Calculated properties

| Compound | Symmetry | System | Method | Remark | Result |
|---|---|---|---|---|---|
| Cu substituting for Si at the coincidence interface of Si-terminated CoSi2(111) with Ti(0001) | - | one solute atom per 0.86 nm², matched at 7:12 surface cells, rotated by 10.9°, Ti strained by -2.2% and -2.2% | r2SCAN | this method missed its lab check; an idealized interface, with no sites tried inside the Ti; the partner has distorted; the host has moments that may be an artifact; the interface was relaxed in a higher electronic state; the conductor would break within itself first | Δ(2γ_int) per solute atom in the Rice-Wang model, solute on the CoSi$_{2}$ fracture surface (negative = embrittling) 0.05 eV; change in work of separation per unit area, solute on the CoSi$_{2}$ fracture surface 0.01 J/m2 |
| amorphous Ga-Zn oxide (Ga:Zn = 1:5) | - | Zn atom (with a share of the trapped electrons; neighbours O at 1.95, 2.01 and 2.09 Å; nearest metal Ga at 2.54 Å; 1.67 Å from the defect) at an O vacancy with one H 2.1 Å away (charge -1; as H on metal; the missing O was bonded to 1 Ga and 2 Zn; the metals nearest to the vacant site are Ga at 1.4 Å, Zn at 1.7 Å, Zn at 1.7 Å, Zn at 2.9 Å and Ga at 3.2 Å) | HSE06 ΔSCF on r2SCAN geometries | not checked against measurements; a learned potential made the glass; metals trap two of the electrons, and in HSE06 such forms are almost never as stable as charge +1; without the cell's charged background, about 0.2 eV higher per unit of positive charge | ΔBE(Zn 2p) relative to the Zn mean in the defect-free film -0.09 eV |
| Ni in place of one Al atom 2.9 Å below the Al-terminated NiAl(100) surface | - | - | rev-vdW-DF2 | - | vertical offset of Ni above the highest atoms of the clean substrate -2.80 Å; off-center displacement of Ni 0.05 Å; minimum Ni–Al interatomic distance 2.55 Å; Ni-to-nearest-Ni distance 2.56 Å; Bader effective charge of Ni -0.32 e; Δr$_{max}$ (host atoms) 0.25 Å |
| α-Al2O3 | R-3c | Tc on Al's site, charge +2, spin 1, about C1 symmetry, nucleus: O with 1 Tc at 1.87 Å and 3 Al at 1.91 to 2.11 Å, 1.87 Å from the atom with the most spin | r2SCAN on HSE06 geometries | - | spin-up minus spin-down electron count in the atom's Voronoi cell 0.082 electrons |
| the reaction Rh(hfac)(CO)2* + O* → Rh(CF3C(O)CC(CF3)O)(CO)2* + OH* on Rh(100) | - | hfac: hexafluoroacetylacetonate | r2SCAN+rVV10//rev-vdW-DF2 | this method puts whole depositions too far uphill | surface reaction energy ΔE, each adsorbate in its own cell 0.31 eV |
| cubic indium(III) phosphide | F$\bar{4}$3m | Be$_{In}$-N$_{P}$ associate, most stable geometry for each charge state | HSE06 | the pair may not be bound | ΔE$_{form}$ at ε$_{vol}$ = -1.5% (hydrostatic), q = -1, E$_{F}$ at VBM -340 meV; ΔE$_{form}$ at ε$_{vol}$ = +1.5% (hydrostatic), q = -1, E$_{F}$ at VBM 322 meV; strain-induced change in formation energy of the defect in charge state -1 with the Fermi level at the valence band maximum, most favourable orientation, (001) biaxial strain of -2% -502 meV; strain-induced change in formation energy of the defect in charge state -1 with the Fermi level at the valence band maximum, most favourable orientation, (001) biaxial strain of +2% 266 meV; E$_{form}$(ε = -1%) − E$_{form}$(ε = 0), uniaxial σ ∥ [110], q = -1, E$_{F}$ = E$_{V}$, lowest-energy orientation -167 meV; E$_{form}$(ε = +1%) − E$_{form}$(ε = 0), uniaxial σ ∥ [110], q = -1, E$_{F}$ = E$_{V}$, lowest-energy orientation 56 meV |
| α-cristobalite SiO$_{2}$(101) surface with 4.9 single silanol groups/nm² | - | reaction O-P(NMe2)2* + H2O → O-P(NMe2)(OH)* + HNMe2 (co-reactant's ligand exchange; following O-H* + P(NMe2)3 → O-P(NMe2)2* + HNMe2; the grafted P is bonded to one O of the surface), calculated in a cell of 1.63 square nanometers | transition-state theory on HSE06-D3(BJ)//r2SCAN+rVV10 | r2SCAN+rVV10 missed its lab check on barriers; a higher saddle may lie on the way; a lower path may exist | base-10 logarithm of the forward reaction rate (s⁻¹ per vacant site) for the gaseous reactant at 1 Torr and 100 °C -12.0; base-10 logarithm of the forward reaction rate (s⁻¹ per vacant site) for the gaseous reactant at 1 Torr and 200 °C -8.8; base-10 logarithm of the forward reaction rate (s⁻¹ per vacant site) for the gaseous reactant at 1 Torr and 300 °C -6.7; base-10 logarithm of the forward reaction rate (s⁻¹ per vacant site) for the gaseous reactant at 1 Torr and 400 °C -5.2; decadic logarithm of the unimolecular rate constant (s⁻¹) for reaction of the adsorbed complex at 100 °C -10.8; decadic logarithm of the unimolecular rate constant (s⁻¹) for reaction of the adsorbed complex at 200 °C -5.6 |
| bulk ZrF4 | C2/c | etch reaction ZrF4(s) + 3 Hdmae(g) → ZrF(dmae)3(g) + 3 HF(g) (dmae = 2-dimethylaminoethoxide) | RPBE//r2SCAN+rVV10 | only r2SCAN+rVV10 has a lab check's verdict | overall energy of reaction per atom etched 2.17 eV |